Calculated properties

MgCd3O4 (P-43m) by DFT-PBEsol -> alloy formation enthalpy from the F-43m parent compounds CdO and MgO 0.190 meV/atom
Mg$_3$CdO$_4$ (P-43m) by DFT (LDA) (remark: doubtful: it includes the strain energy of another functional's geometry) -> alloy formation enthalpy from the F-43m parent compounds CdO and MgO -7.958 meV/atom